Computed values

At the HSE06 level, Ba3SiS3O2 in Cmm2, orthorhombic shows a formation energy of -2.29 eV per atom.